DFT results

With PBEsol, we obtain for YCuAs2 (P4/nmm) a density of states N(E) averaged over approximately E_F ± 0.2 eV of 0.258 states/eV per atom.
Calculations on HfZrSe4 (P4/mmm) with PBE (remark: doubtful) yield a density of states N(E) averaged over approximately E_F ± 0.2 eV of 0.321 states/eV per atom.